Relaxed structures from a DFT study of the reaction Si-O + CH3OH → Si-OCH3 + H-O of one molecule with one Si-O bond in organosilicate glass (SiCOH) with one methyl group to three Si (modelled as Si30C10O55H30)

They can include metastable forms, forms that only their symmetry keeps from distorting, and reference structures, such as a clean host or a free molecule. Many lattices were held, and may come from another functional. Learned potentials proposed many of the starting structures, and made any amorphous part.

A cell of the film with the gas or its products, at a minimum along the reaction's path (11 C, 34 H, 56 O and 30 Si atoms), relaxed in r2SCAN+rVV10:
131
Lattice="11.9381 -0.1924 -0.2767 -0.1928 12.2302 -0.2485 -0.2786 -0.251 11.684" pbc="T T T"
O 3.155 9.2 -0.212
C 9.117 9.944 -0.199
O 5.8 3.223 0.047
O 3.334 4.202 0.039
O 1.485 11.188 0.047
O 2.493 6.687 0.24
Si 4.235 2.874 0.256
O 0.776 4.708 0.265
Si 7.392 10.346 0.259
H 0.013 1.502 0.414
O 4.981 7.435 0.631
H 9.765 10.051 0.674
O 7.729 4.849 0.782
Si 2.25 5.164 0.77
O 10.335 5.248 0.835
O 7.301 11.779 1.055
H 1.499 2.033 1.208
C 0.618 1.395 1.317
O 6.83 9.228 1.302
H 9.48 2.259 1.441
Si 0.945 11.898 1.395
Si 9.068 4.692 1.687
O 11.662 10.785 1.702
O 4.062 2.436 1.832
Si 5.805 8.101 1.827
H -0.011 7.815 1.862
H 0.042 1.781 2.164
C 9.364 2.97 2.266
H 1.594 8.405 2.337
C 2.355 5.068 2.603
O 6.63 6.956 2.572
O 2.089 11.896 2.575
Si 6.757 -0.022 2.667
O 6.394 1.542 2.651
C 0.557 8.286 2.671
O 5.198 11.36 2.65
H 8.514 2.641 2.87
H 10.268 2.937 2.884
H 2.185 4.041 2.944
O 4.73 8.76 2.854
H 3.34 5.383 2.965
O 8.867 5.64 2.994
Si 5.082 2.399 3.076
H 1.601 5.709 3.068
Si -0.193 9.878 3.182
O 10.217 9.461 3.396
O 5.597 3.881 3.483
H 0.564 7.609 3.534
Si 7.701 6.521 3.683
Si 4.797 10.149 3.661
O 7.53 11.954 3.717
Si 2.086 11.394 4.122
O 4.379 1.734 4.371
O 8.378 7.805 4.364
O 3.38 10.443 4.354
O 0.711 10.574 4.375
Si 9.447 8.946 4.711
O 6.915 5.712 4.838
O 5.995 10.053 4.765
Si 5.997 4.396 4.977
Si 7.284 11.004 5.022
H 8.304 1.661 5.149
H 10.301 0.76 5.251
H 10.141 5.334 5.268
O 8.624 10.187 5.332
O 2.387 0.411 5.407
O 6.833 3.2 5.683
Si 3.668 1.338 5.767
O 4.614 4.737 5.758
O 10.519 8.436 5.785
O 8.787 1.992 5.924
C 9.965 1.194 6.195
C 10.061 5.642 6.316
O 7.019 11.929 6.298
O 0.674 7.115 6.545
H 10.723 1.863 6.597
O 3.187 2.654 6.57
H 9.002 5.783 6.558
Si 11.028 7.165 6.645
O 4.689 0.491 6.69
H 9.729 0.402 6.907
Si 3.628 4.172 6.922
H 10.43 4.822 6.942
O 2.274 5.05 7.042
Si 7.578 2.996 7.183
H 7.452 9.106 7.296
O 3.165 7.479 7.45
Si 6.086 0.37 7.496
Si 1.838 6.541 7.513
O 7.036 4.464 7.76
O 6.665 1.817 7.888
O 8.977 2.999 8.081
O 5.631 6.631 8.146
O 10.935 7.6 8.219
O 4.449 4.254 8.322
C 7.638 9.451 8.317
H 2.188 9.711 8.319
H 8.478 10.15 8.288
Si 4.393 7.614 8.508
O 5.706 11.639 8.53
Si 5.836 5.083 8.614
O 4.864 9.146 8.571
H 1.184 11.086 8.786
H 7.951 8.571 8.89
O 1.205 6.535 9.02
Si 6.082 10.128 9.031
C 2.036 10.467 9.095
H 2.924 11.104 9.113
H 8.864 0.273 9.397
H 10.601 0.635 9.464
Si 9.186 2.668 9.657
Si -0.038 7.34 9.722
H 3.646 1.603 9.765
C 9.624 0.892 9.888
O 3.821 7.07 9.909
O 10.352 3.639 10.24
O 6.173 5.013 10.193
O 11.088 6.177 10.436
O 7.814 2.937 10.482
O 0.439 8.643 10.547
Si 1.643 9.738 10.736
O 6.124 10.171 10.655
H 9.234 10.345 10.701
C 3.478 1.275 10.798
H 9.625 0.622 10.949
H 2.43 0.983 10.896
H 4.101 0.391 10.976
H 8.914 8.658 11.133
Si 6.733 3.884 11.212
Si 10.979 4.763 11.21
Si 3.389 7.413 11.415

A cell of the film with the gas or its products, at a minimum along the reaction's path (11 C, 34 H, 56 O and 30 Si atoms), relaxed in r2SCAN+rVV10:
131
Lattice="11.9381 -0.1924 -0.2767 -0.1928 12.2302 -0.2485 -0.2786 -0.251 11.684" pbc="T T T"
C 9.122 9.723 -0.177
Si 3.545 7.674 -0.144
O 2.995 9.195 -0.035
O 1.274 11.149 0.037
O 5.806 3.109 0.083
O 3.358 4.156 0.134
O 0.771 4.573 0.144
O 2.397 6.617 0.254
Si 7.425 10.227 0.295
H -0.032 1.557 0.387
Si 4.241 2.821 0.388
O 10.33 5.096 0.746
H 9.763 9.738 0.707
Si 2.184 5.083 0.768
O 4.816 7.433 0.806
O 7.732 4.725 0.87
O 7.417 11.655 1.098
H 1.448 2.054 1.209
C 0.554 1.432 1.3
O 6.798 9.123 1.312
Si 0.833 11.927 1.388
H 9.412 2.211 1.712
Si 9.112 4.654 1.729
H 11.672 7.671 1.714
O 11.553 10.862 1.758
Si 5.768 8.053 1.932
O 4.134 2.482 1.994
H -0.018 1.806 2.155
H 1.382 8.436 2.303
C 9.415 3.005 2.469
O 2.042 11.905 2.511
O 6.481 1.457 2.598
C 2.159 5 2.606
O 6.587 6.852 2.604
Si 6.857 -0.103 2.686
C 0.378 8.346 2.734
O 5.276 11.305 2.663
H 1.977 3.976 2.948
O 8.963 5.766 2.918
H 10.378 2.97 2.99
H 3.115 5.335 3.027
H 1.368 5.638 3.011
Si 11.651 9.787 2.975
Si 5.243 2.336 3.15
O 4.834 8.742 3.068
H 8.63 2.765 3.193
O 10.136 9.644 3.523
O 5.855 3.769 3.593
H 0.453 7.691 3.61
Si 7.754 6.541 3.663
O 7.6 11.879 3.743
Si 4.836 10.191 3.763
Si 2.073 11.444 4.068
O 8.304 7.906 4.307
O 3.368 10.511 4.33
O 11.797 1.501 4.359
O 0.707 10.641 4.393
O 4.6 1.663 4.478
Si 9.372 9.01 4.784
H 9.839 1.264 4.876
O 7.11 5.671 4.869
H 0.734 1.518 5.014
O 5.938 10.229 4.962
Si 6.244 4.332 5.06
Si 7.296 11.116 5.14
H 10.203 5.244 5.216
O 2.404 0.504 5.32
C 10.821 1.101 5.324
O 8.554 10.193 5.523
H 10.918 0.036 5.576
Si 3.728 1.32 5.794
O 7.169 3.214 5.833
O 10.459 8.374 5.774
O 4.86 4.637 5.861
H 10.892 1.699 6.242
C 10.132 5.548 6.266
H 9.073 5.649 6.525
O 0.692 7.127 6.5
O 7.247 -0.056 6.582
O 3.271 2.663 6.573
Si 11.033 7.11 6.599
O 4.611 0.39 6.779
Si 3.711 4.183 6.924
H 10.546 4.737 6.877
O 2.382 5.106 6.889
H 7.39 9.032 7.327
Si 7.375 3.081 7.444
Si 1.856 6.536 7.461
O 3.149 7.521 7.511
Si 6.033 0.404 7.557
O 6.354 1.932 7.992
O 8.855 2.754 8.017
O 6.972 4.542 8.005
O 10.926 7.518 8.178
O 5.576 6.697 8.334
C 7.605 9.375 8.342
H 8.474 10.036 8.298
O 4.371 4.325 8.408
H 2.177 9.698 8.383
Si 4.323 7.693 8.617
O 4.814 9.216 8.632
O 5.781 11.649 8.579
Si 5.721 5.157 8.814
H 7.884 8.487 8.919
H 1.158 11.058 8.851
O 1.192 6.432 8.953
Si 6.094 10.122 9.075
C 2.002 10.434 9.171
H 2.884 11.074 9.233
H 8.697 0.173 9.517
H 10.445 0.468 9.516
Si 9.131 2.554 9.637
Si -0.049 7.237 9.672
C 9.494 0.783 9.959
H 3.657 1.419 9.97
O 3.73 7.188 10.021
O 10.334 3.531 10.111
O 7.772 2.983 10.42
O 6.043 5.018 10.386
O 11.07 6.056 10.363
O 0.406 8.536 10.515
O 6.159 10.144 10.696
Si 1.533 9.693 10.79
H 9.296 10.138 10.767
H 9.518 0.568 11.032
C 3.438 1.168 11.015
H 2.375 0.931 11.088
Si 10.967 4.633 11.117
H 8.849 8.456 11.099
H 4.013 0.27 11.27
Si 6.704 3.833 11.288

A cell of the film with the gas or its products, at a minimum along the reaction's path (11 C, 34 H, 56 O and 30 Si atoms), relaxed in r2SCAN+rVV10:
131
Lattice="11.9381 -0.1924 -0.2767 -0.1928 12.2302 -0.2485 -0.2786 -0.251 11.684" pbc="T T T"
Si 11.232 4.94 -0.252
Si 3.71 7.536 -0.221
H 8.964 8.861 -0.214
O 3.187 9.069 -0.184
O 5.701 3.201 -0.009
O 3.221 4.097 0.041
C 8.962 9.93 0.034
Si 4.145 2.772 0.086
Si 7.229 10.527 0.114
O 2.478 6.571 0.156
O 1.532 11.076 0.155
H 0.12 1.419 0.544
O 0.725 4.67 0.567
O 7.655 4.8 0.793
Si 2.255 5.114 0.85
O 4.869 7.251 0.872
O 6.33 9.433 0.898
O 7.051 11.94 0.926
O 10.246 5.343 0.966
H 9.457 10.04 1.004
H 9.473 2.258 1.419
C 0.652 1.26 1.483
H 1.544 1.893 1.479
Si 0.975 11.754 1.517
O 3.982 2.123 1.579
Si 8.978 4.673 1.741
Si 5.784 8.213 1.774
O 11.699 10.617 1.81
H 0.301 7.652 1.968
H 0.011 1.602 2.301
C 9.351 2.948 2.258
O 7.039 7.408 2.368
H 1.842 8.441 2.366
Si 6.668 0.035 2.641
C 2.429 5.148 2.678
C 0.842 8.201 2.745
O 2.121 11.728 2.692
O 6.286 1.597 2.772
H 10.277 2.942 2.843
O 5.146 11.4 2.759
Si 4.868 2.384 2.9
H 8.545 2.562 2.889
H 3.252 5.773 3.03
O 4.856 8.766 2.985
O 5.174 3.978 3.096
H 2.556 4.142 3.088
H 1.497 5.547 3.089
O 8.713 5.539 3.091
Si -0.078 9.695 3.272
O 10.358 9.088 3.449
O 7.615 11.868 3.488
Si 7.647 6.621 3.631
H 0.971 7.55 3.617
Si 4.861 10.166 3.783
O 4.006 1.862 4.154
Si 2.12 11.27 4.253
O 6.46 5.886 4.453
O 0.751 10.433 4.501
O 3.439 10.352 4.507
Si 5.564 4.55 4.577
O 8.405 7.664 4.598
H 9.601 1.387 4.826
Si 9.51 8.827 4.793
O 6.103 10.151 4.842
Si 7.448 11.073 4.894
H 7.221 3.063 5.145
O 8.755 10.198 5.184
O 6.283 3.304 5.315
H 10.311 5.329 5.317
O 2.424 0.316 5.503
H 10.611 2.691 5.524
O 4.257 4.854 5.49
Si 3.645 1.379 5.645
C 9.787 1.995 5.713
O 8.593 2.749 5.992
O 10.519 8.425 5.975
O 7.48 -0.086 6.331
O 4.917 0.656 6.324
C 10.199 5.597 6.373
O 3.171 2.641 6.536
H 10.045 1.349 6.554
H 9.13 5.69 6.587
O 0.757 7.153 6.699
Si 3.595 4.178 6.817
Si 11.095 7.145 6.778
H 10.588 4.769 6.978
Si 6.235 0.45 7.224
O 2.25 4.989 7.211
H 7.567 8.968 7.165
Si 7.936 2.927 7.482
O 3.284 7.359 7.569
O 7.303 4.41 7.684
Si 1.902 6.511 7.653
O 6.769 1.845 7.845
H 8.546 10.202 7.98
O 4.654 4.219 8.051
O 5.805 6.57 8.134
C 7.747 9.469 8.122
O 5.706 11.574 8.094
O 10.972 7.515 8.364
H 2.112 9.489 8.423
O 9.192 2.699 8.468
Si 6.017 4.995 8.487
Si 4.556 7.528 8.567
O 4.997 9.069 8.562
H 8.116 8.703 8.814
Si 6.178 10.171 8.775
H 1.109 10.88 8.841
O 1.296 6.541 9.165
C 1.963 10.275 9.169
H 2.852 10.91 9.15
H 3.46 1.791 9.476
H 8.881 0.023 9.842
H 10.625 0.334 9.916
Si -0.013 7.234 9.867
O 4.08 6.999 10.016
Si 9.259 2.389 10.061
O 6.305 4.82 10.066
C 9.656 0.62 10.338
O 6.29 10.516 10.348
H 4.128 0.484 10.472
C 3.421 1.32 10.465
O 11.106 5.973 10.47
H 2.414 0.92 10.616
O 7.797 2.699 10.683
O 10.351 3.408 10.666
O 0.399 8.515 10.763
Si 1.627 9.603 10.848
H 9.296 10.196 10.975
Si 6.715 3.768 11.227
H 9.643 0.353 11.398

A cell of the film after the reaction (11 C, 34 H, 56 O and 30 Si atoms), relaxed in r2SCAN+rVV10:
131
Lattice="11.9381 -0.1924 -0.2767 -0.1928 12.2302 -0.2485 -0.2786 -0.251 11.684" pbc="T T T"
Si 11.237 4.966 -0.247
H 9.022 8.903 -0.247
O 3.195 9.091 -0.214
O 5.704 3.22 0.005
O 3.22 4.108 0.03
C 8.992 9.979 -0.036
Si 4.149 2.787 0.097
O 2.488 6.593 0.148
Si 7.246 10.516 0.122
O 1.537 11.089 0.144
H 0.209 1.447 0.479
O 0.73 4.7 0.573
O 7.666 4.806 0.8
Si 2.266 5.135 0.842
O 4.891 7.284 0.826
H 9.533 10.141 0.901
O 7.058 11.938 0.919
O 10.252 5.362 0.976
O 6.44 9.413 0.989
H 9.507 2.27 1.388
C 0.649 1.272 1.463
Si 0.972 11.765 1.503
H 1.527 1.916 1.56
O 3.976 2.15 1.595
Si 8.99 4.675 1.745
Si 5.793 8.192 1.79
O 11.695 10.626 1.792
H 0.27 7.665 1.944
H -0.076 1.584 2.221
C 9.365 2.943 2.238
O 6.98 7.316 2.409
H 1.816 8.424 2.379
Si 6.666 0.024 2.634
C 2.468 5.173 2.667
C 0.804 8.2 2.736
O 5.141 11.388 2.74
O 2.111 11.741 2.685
O 6.283 1.587 2.765
H 8.547 2.542 2.844
H 10.279 2.931 2.841
Si 4.87 2.379 2.916
H 3.316 5.773 2.999
O 4.835 8.756 2.972
O 5.192 3.968 3.131
H 2.572 4.167 3.081
O 8.729 5.519 3.109
H 1.557 5.604 3.092
Si -0.099 9.705 3.258
O 10.333 9.116 3.436
O 7.605 11.86 3.491
H 0.903 7.541 3.606
Si 7.649 6.578 3.666
Si 4.848 10.158 3.767
O 4.016 1.84 4.169
Si 2.109 11.273 4.243
O 6.508 5.825 4.534
O 3.426 10.35 4.487
O 0.737 10.438 4.485
Si 5.577 4.513 4.623
O 8.402 7.66 4.593
H 9.649 1.453 4.791
Si 9.5 8.828 4.785
O 6.087 10.14 4.83
Si 7.43 11.064 4.896
H 7.196 2.99 5.166
O 8.735 10.188 5.196
O 6.262 3.238 5.348
H 10.294 5.304 5.327
O 2.415 0.307 5.507
O 4.265 4.835 5.521
Si 3.641 1.363 5.66
C 9.782 1.966 5.744
H 10.635 2.648 5.689
O 8.586 2.727 6
O 10.522 8.418 5.953
O 7.457 -0.103 6.338
O 4.898 0.633 6.362
C 10.175 5.591 6.377
H 9.955 1.23 6.531
O 3.166 2.625 6.55
H 9.105 5.692 6.581
O 0.742 7.126 6.685
Si 3.588 4.16 6.84
Si 11.082 7.137 6.766
H 10.555 4.771 7
Si 6.228 0.436 7.249
O 2.24 4.971 7.222
H 7.59 9.013 7.181
Si 7.928 2.92 7.489
O 3.27 7.348 7.539
Si 1.89 6.498 7.643
O 7.285 4.399 7.681
O 6.773 1.83 7.864
O 4.641 4.203 8.081
O 5.792 6.557 8.115
H 8.556 10.201 8.071
O 5.719 11.575 8.138
C 7.748 9.469 8.162
O 10.965 7.519 8.35
H 2.117 9.52 8.401
O 9.191 2.716 8.472
Si 6.007 4.989 8.493
Si 4.544 7.522 8.533
O 4.987 9.062 8.513
H 8.093 8.67 8.829
Si 6.163 10.153 8.797
H 1.108 10.906 8.82
C 1.964 10.305 9.148
H 2.85 10.945 9.13
O 1.289 6.546 9.157
H 3.524 1.769 9.489
H 8.899 0.048 9.841
H 10.641 0.368 9.903
Si -0.016 7.25 9.855
O 4.066 7.006 9.986
Si 9.265 2.411 10.065
O 6.311 4.832 10.071
C 9.675 0.645 10.336
O 6.221 10.437 10.387
H 4.136 0.471 10.532
C 3.443 1.319 10.485
O 11.107 6.002 10.477
H 2.425 0.938 10.61
O 7.8 2.709 10.689
O 10.352 3.439 10.665
O 0.404 8.539 10.736
Si 1.632 9.626 10.824
H 9.266 10.238 10.856
Si 6.721 3.78 11.234
H 9.673 0.369 11.394
Si 3.437 7.307 11.437

A cell of the film after the gas was taken out (10 C, 30 H, 55 O and 30 Si atoms), relaxed in r2SCAN+rVV10:
125
Lattice="11.9381 -0.1924 -0.2767 -0.1928 12.2302 -0.2485 -0.2786 -0.251 11.684" pbc="T T T"
Si 3.562 7.698 -0.196
C 9.134 9.735 -0.214
O 3.004 9.215 -0.068
O 5.827 3.144 0.049
O 1.28 11.166 -0.01
O 3.372 4.168 0.08
O 0.788 4.588 0.103
O 2.41 6.635 0.176
Si 7.435 10.247 0.245
H 0.025 1.591 0.328
Si 4.265 2.842 0.35
Si 2.205 5.107 0.709
O 10.355 5.131 0.699
H 9.773 9.771 0.67
O 7.759 4.754 0.819
O 4.821 7.44 0.765
O 7.428 11.672 1.052
C 0.603 1.462 1.246
H 1.502 2.077 1.161
O 6.802 9.139 1.253
Si 0.861 11.949 1.341
H 11.626 7.747 1.591
H 9.458 2.241 1.687
Si 9.136 4.691 1.679
O 11.558 10.926 1.721
Si 5.781 8.066 1.881
O 4.15 2.513 1.957
H 0.017 1.859 2.08
H 1.352 8.466 2.181
C 9.454 3.045 2.431
O 6.494 1.474 2.547
C 2.195 5.05 2.549
O 6.61 6.865 2.542
O 2.064 11.917 2.464
Si 6.867 -0.086 2.64
C 0.35 8.385 2.619
O 5.288 11.319 2.616
H 10.426 3.047 2.938
H 2.064 4.024 2.907
O 8.989 5.798 2.871
Si 11.657 9.82 2.915
H 3.139 5.43 2.957
H 1.382 5.661 2.951
O 4.86 8.751 3.026
Si 5.262 2.357 3.11
H 8.69 2.802 3.175
O 5.882 3.789 3.547
H 0.417 7.701 3.473
O 10.146 9.678 3.471
Si 7.772 6.569 3.61
Si 4.851 10.204 3.718
O 7.612 11.899 3.696
Si 2.093 11.46 4.027
O 8.317 7.938 4.248
O 3.38 10.511 4.278
O 0.724 10.648 4.332
O 4.62 1.683 4.435
Si 9.385 9.04 4.732
O 7.131 5.698 4.816
O 5.953 10.249 4.917
Si 6.267 4.358 5.012
H 10.217 5.282 5.148
Si 7.307 11.141 5.094
O 2.424 0.513 5.268
O 8.567 10.219 5.476
Si 3.729 1.342 5.743
O 10.472 8.395 5.717
O 7.196 3.244 5.786
O 4.886 4.668 5.813
C 10.156 5.571 6.202
O 0.713 7.157 6.445
O 7.252 -0.032 6.534
O 3.289 2.696 6.513
H 9.1 5.661 6.472
Si 11.053 7.135 6.542
O 4.617 0.423 6.74
H 10.581 4.755 6.799
O 2.408 5.141 6.829
Si 3.733 4.21 6.87
H 7.434 9.078 7.288
Si 7.396 3.108 7.397
Si 1.881 6.568 7.403
Si 6.041 0.436 7.509
O 3.172 7.556 7.457
O 6.369 1.964 7.942
O 8.874 2.782 7.971
O 6.994 4.569 7.959
O 10.944 7.536 8.122
O 5.597 6.724 8.284
C 7.642 9.428 8.302
H 2.22 9.738 8.342
H 8.502 10.1 8.255
O 4.388 4.355 8.358
O 5.799 11.688 8.537
Si 4.35 7.727 8.56
O 4.849 9.248 8.563
Si 5.74 5.183 8.763
H 1.217 11.108 8.816
O 1.218 6.459 8.895
H 7.931 8.546 8.883
Si 6.119 10.16 9.024
C 2.047 10.467 9.137
H 2.938 11.093 9.215
H 8.713 0.196 9.488
H 10.459 0.494 9.465
Si 9.147 2.579 9.59
Si -0.025 7.261 9.614
C 9.514 0.809 9.917
H 3.708 1.409 9.945
O 3.757 7.238 9.97
O 10.347 3.559 10.069
O 6.063 5.045 10.337
O 11.102 6.081 10.311
O 7.786 3.005 10.373
O 0.428 8.564 10.451
O 6.173 10.17 10.646
Si 1.555 9.716 10.742
H 9.311 10.129 10.713
H 9.549 0.6 10.991
C 3.481 1.173 10.991
H 2.419 0.929 11.056
Si 10.988 4.66 11.068
H 8.86 8.457 11.088
Si 6.723 3.862 11.241
H 4.059 0.282 11.265

A cell of the film with the gas or its products, at a minimum along the reaction's path (11 C, 34 H, 56 O and 30 Si atoms), relaxed in r2SCAN+rVV10:
131
Lattice="11.9381 -0.1924 -0.2767 -0.1928 12.2302 -0.2485 -0.2786 -0.251 11.684" pbc="T T T"
Si 3.499 7.688 -0.182
C 9.069 9.777 -0.234
O 2.949 9.21 -0.075
O 5.736 3.108 0.013
O 1.235 11.168 -0.008
O 3.294 4.17 0.085
O 0.706 4.592 0.118
O 2.345 6.635 0.215
Si 7.367 10.259 0.241
H -0.011 1.575 0.345
Si 4.174 2.831 0.34
H 9.718 9.816 0.643
Si 2.127 5.101 0.726
O 10.249 5.096 0.7
O 4.769 7.447 0.768
O 7.659 4.694 0.857
O 7.348 11.691 1.036
C 0.523 1.434 1.288
H 1.411 2.07 1.267
O 6.753 9.147 1.258
Si 0.809 11.922 1.356
H 11.687 7.685 1.607
H 9.397 2.212 1.711
Si 9.047 4.651 1.705
O 11.523 10.867 1.726
H 11.823 1.601 1.825
O 4.074 2.504 1.947
Si 5.728 8.076 1.885
H 1.388 8.437 2.272
C 9.398 3.014 2.458
O 6.556 6.877 2.55
O 2.013 11.895 2.477
Si 6.801 -0.072 2.636
O 6.421 1.488 2.552
C 2.116 5.019 2.565
O 5.223 11.33 2.617
C 0.368 8.339 2.661
H 10.381 3.03 2.941
H 1.982 3.988 2.91
O 8.907 5.769 2.889
Si 11.631 9.767 2.926
H 3.059 5.392 2.98
H 1.303 5.626 2.974
O 4.802 8.762 3.025
Si 5.179 2.36 3.109
H 8.666 2.752 3.228
H 0.409 7.664 3.524
O 10.115 9.616 3.464
O 5.779 3.799 3.552
Si 7.704 6.562 3.628
Si 4.812 10.212 3.725
O 7.559 11.905 3.675
Si 2.045 11.441 4.041
H 10.662 0.349 4.088
O 8.263 7.92 4.277
O 3.344 10.515 4.303
O 0.684 10.616 4.345
O 4.531 1.687 4.433
Si 9.334 9.029 4.74
O 7.039 5.699 4.828
O 5.931 10.253 4.904
H 11.652 1.556 4.954
Si 6.17 4.361 5.019
C 10.876 0.785 5.068
Si 7.279 11.167 5.087
H 10.121 5.266 5.195
O 2.349 0.501 5.278
O 9.648 1.325 5.545
O 8.54 10.237 5.457
H 11.262 -0.008 5.721
Si 3.656 1.334 5.748
O 10.412 8.398 5.745
O 7.088 3.244 5.795
O 4.789 4.672 5.825
C 10.061 5.575 6.243
H 9.782 1.721 6.418
O 3.217 2.679 6.536
H 9.005 5.682 6.51
O 0.632 7.131 6.473
O 7.18 -0.05 6.552
Si 10.975 7.132 6.572
O 4.548 0.411 6.735
Si 3.654 4.196 6.893
H 10.475 4.765 6.855
O 2.315 5.109 6.871
H 7.326 9.08 7.263
Si 7.307 3.094 7.399
Si 1.797 6.543 7.434
Si 5.966 0.418 7.513
O 3.094 7.523 7.475
O 6.296 1.945 7.955
O 8.8 2.763 7.965
O 6.927 4.552 7.981
O 10.87 7.538 8.151
H 8.405 10.088 8.233
O 5.529 6.709 8.3
C 7.545 9.416 8.28
H 2.127 9.706 8.338
O 4.323 4.34 8.374
O 5.702 11.672 8.543
Si 4.272 7.702 8.576
O 4.756 9.227 8.581
Si 5.673 5.17 8.783
H 7.839 8.528 8.849
H 1.11 11.068 8.808
O 1.134 6.447 8.928
Si 6.03 10.144 9.024
C 1.955 10.443 9.126
H 2.838 11.083 9.183
H 8.664 0.19 9.476
H 10.409 0.498 9.466
Si 9.078 2.576 9.594
Si -0.105 7.257 9.644
C 9.458 0.807 9.912
H 3.567 1.425 9.927
O 3.68 7.2 9.983
O 10.28 3.56 10.056
O 11.013 6.083 10.341
O 7.722 2.998 10.379
O 6 5.035 10.357
O 0.355 8.556 10.484
O 6.096 10.155 10.645
Si 1.491 9.706 10.746
H 9.224 10.187 10.694
H 9.49 0.595 10.985
C 3.353 1.18 10.975
H 2.289 0.951 11.054
Si 10.903 4.654 11.081
H 8.811 8.504 11.056
H 3.922 0.278 11.228
Si 6.644 3.835 11.252

A cell of the film with the gas or its products, at a minimum along the reaction's path (11 C, 34 H, 56 O and 30 Si atoms), relaxed in r2SCAN+rVV10:
131
Lattice="11.9381 -0.1924 -0.2767 -0.1928 12.2302 -0.2485 -0.2786 -0.251 11.684" pbc="T T T"
Si 3.485 7.662 -0.164
C 9.066 9.709 -0.203
O 2.933 9.183 -0.057
O 1.215 11.139 0.011
H 11.796 1.345 0.13
O 5.75 3.107 0.075
O 3.301 4.145 0.119
O 0.716 4.559 0.104
O 2.337 6.606 0.239
Si 7.37 10.214 0.272
Si 4.186 2.811 0.372
Si 2.12 5.069 0.746
O 10.286 5.091 0.731
H 9.712 9.731 0.677
O 7.689 4.718 0.839
O 4.757 7.424 0.784
H 1.384 2.037 1.137
O 7.365 11.641 1.077
C 0.495 1.42 1.286
O 6.745 9.107 1.288
Si 0.778 11.914 1.364
H 9.377 2.201 1.672
Si 9.064 4.642 1.706
H 11.606 7.664 1.682
O 11.498 10.851 1.736
Si 5.715 8.037 1.908
O 4.076 2.464 1.976
H -0.029 1.805 2.167
H 1.319 8.415 2.28
C 9.365 2.988 2.435
O 1.988 11.89 2.486
O 6.428 1.443 2.577
C 2.076 4.975 2.582
O 6.534 6.832 2.572
O 5.224 11.29 2.642
Si 6.805 -0.117 2.666
C 0.313 8.331 2.707
H 1.906 3.946 2.915
O 8.908 5.747 2.901
H 10.322 2.954 2.969
H 3.021 5.321 3.017
H 1.27 5.597 2.983
O 4.788 8.725 3.05
Si 11.594 9.773 2.951
Si 5.189 2.321 3.129
H 8.571 2.737 3.146
O 10.08 9.637 3.501
O 5.798 3.756 3.569
Si 7.697 6.526 3.637
H 0.38 7.671 3.58
Si 4.784 10.177 3.742
O 7.548 11.866 3.723
Si 2.021 11.429 4.043
O 8.244 7.896 4.274
O 3.314 10.494 4.305
O 11.75 1.583 4.379
O 0.651 10.629 4.367
O 4.549 1.648 4.458
O 7.048 5.662 4.846
Si 9.314 8.995 4.758
H 9.796 1.417 4.938
O 5.884 10.219 4.944
H 0.687 1.543 5.002
Si 6.185 4.32 5.036
Si 7.243 11.104 5.12
H 10.146 5.215 5.203
O 2.35 0.49 5.294
C 10.778 1.158 5.338
H 10.818 0.071 5.496
O 8.499 10.177 5.503
O 10.401 8.352 5.743
Si 3.674 1.304 5.771
O 7.113 3.204 5.809
O 4.801 4.622 5.839
C 10.071 5.529 6.249
H 10.909 1.671 6.299
H 9.012 5.636 6.503
O 0.634 7.107 6.475
O 7.194 -0.069 6.562
O 3.217 2.646 6.553
Si 10.974 7.092 6.574
O 4.555 0.372 6.756
Si 3.654 4.167 6.902
H 10.48 4.723 6.869
O 2.323 5.088 6.868
H 7.325 9.013 7.306
Si 7.316 3.071 7.421
Si 1.797 6.519 7.438
Si 5.977 0.39 7.534
O 3.089 7.506 7.489
O 6.294 1.921 7.964
O 8.795 2.742 7.993
O 6.912 4.531 7.98
O 10.868 7.509 8.15
O 5.516 6.685 8.314
C 7.543 9.358 8.32
H 8.412 10.019 8.273
O 4.313 4.313 8.387
H 2.122 9.685 8.36
Si 4.261 7.679 8.597
O 4.751 9.203 8.614
O 5.725 11.636 8.557
Si 5.663 5.145 8.792
H 1.101 11.044 8.826
O 1.131 6.418 8.93
H 7.823 8.471 8.898
Si 6.034 10.109 9.055
C 1.945 10.421 9.148
H 2.826 11.062 9.211
H 8.656 0.156 9.47
H 10.4 0.467 9.5
Si 9.068 2.541 9.614
Si -0.11 7.226 9.646
C 9.44 0.77 9.929
H 3.609 1.418 9.946
O 3.667 7.173 10.001
O 10.264 3.523 10.095
O 11.007 6.047 10.336
O 7.705 2.961 10.394
O 5.988 5.007 10.364
O 0.346 8.525 10.49
O 6.101 10.133 10.676
H 9.236 10.119 10.733
Si 1.474 9.681 10.765
H 9.448 0.547 11.001
C 3.39 1.162 10.99
H 2.328 0.92 11.061
Si 10.908 4.625 11.093
H 8.793 8.439 11.079
H 3.967 0.264 11.241
Si 6.649 3.823 11.267
